Computed values

* regular Hf atom (as a self-trapping site) near the interface of La-doped HfO2/SiO2 on Si(001), 3.9 Å into the amorphous HfO2 from interface 2, the first interface of SiO2 with HfO2, at a site bonded to 5 O, Fermi level at the VBM of Si: r2SCAN (remark: one site in one model; not checked against measurements) E_f(q = 0) relative to the neutral as-built site 0.00 eV